[DFT-r2SCAN] T2-Al2MgC2: net magnetic moment = 0.00 μB per atom
[r²SCAN+U] Ni38TeO40 (#8): net magnetic moment = 0.00 μB per atom
[DFT-r2SCAN] Hf2BaN3 (#164): net magnetic moment = 0.00 μB per atom
[OFR2] r-Al2Ti: net magnetic moment = 0.00 μB per atom